{"formula": "Hf2TiSe6", "sg": "C2/m", "xc": "HSE06+D3(BJ)", "calculated band gap [eV]": 0.67}
{"formula": "ordered Mg0.5Zn1.5PbTe3", "sg": "Pmm2", "xc": "DFT (PBEsol)", "calculated band gap [eV]": 0.60}
{"formula": "Sc4Al3N7", "sg": "R3m", "xc": "CAM-B3LYP+SOC", "calculated band gap [eV]": 4.22}
{"formula": "Pb2ZrSnO6", "sg": "Pmm2", "xc": "r²SCAN+rVV10", "calculated band gap [eV]": 3.16}
{"formula": "Sc3Ni2Ag", "sg": "P4/mmm", "case": "(100)-plane biaxial strain: +2.4%", "xc": "hybrid DFT (HSE06)", "calculated band gap [eV]": 0.00}
{"formula": "BaGe3O4", "sg": "P-62c", "case": "(10-10)-plane biaxial strain: +2.4%", "xc": "GW (G0W0 from HSE06)", "calculated band gap [eV]": 3.83}
{"formula": "Hf3As4", "sg": "C2/m", "xc": "hybrid DFT (HSE06)", "calculated band gap [eV]": 0.00}
{"formula": "YPd2Sn2", "sg": "P4/nmm", "xc": "DFT (r2SCAN)", "calculated band gap [eV]": 0.00}
{"formula": "SiO2", "sg": "C2/m", "xc": "GW (G0W0 from r²SCAN)", "calculated band gap [eV]": 9.06, "experiment": "SiO2 (phase not stated): band gap 9.0 eV (indirect)"}
{"formula": "Mn6Co7", "sg": "R-3m", "xc": "v2-sregTM", "remark": "doubtful", "calculated band gap [eV]": 0.00}
{"formula": "Hf2Ti2NbN5", "sg": "R-3m", "case": "+1.2% biaxial strain in the (0001) plane", "xc": "hybrid DFT (HSE06)", "calculated band gap [eV]": 0.00}
{"formula": "CSe2", "sg": "Cmce", "case": "at 3 GPa", "xc": "hybrid DFT (HSE06)", "calculated band gap [eV]": 1.84}
{"formula": "ordered CuAl0.5Ga0.5S0.5Se1.5", "sg": "P1", "xc": "r²SCAN0", "calculated band gap [eV]": 2.90}
{"formula": "orthorhombic CaCl2", "sg": "Pnnm", "xc": "PBE0", "calculated band gap [eV]": 7.85, "experiment": "band gap 10.5 eV (single crystal, XPS and quantum yield)"}
{"formula": "GaAl3AsSb3", "sg": "P3m1", "case": "+2% biaxial strain in the (10-10) plane", "xc": "DFT (PBEsol)", "calculated band gap [eV]": 0.00}
{"formula": "CV2", "sg": "P-3m1", "case": "(11-20) in-plane biaxial strain of +2%, no out-of-plane cell relaxation", "xc": "DFT (PBEsol)", "calculated band gap [eV]": 0.00, "experiment": "unstrained VC0.5 (alloy, orthorhombic, Pbcn): band gap 0 eV (a metal, no gap)"}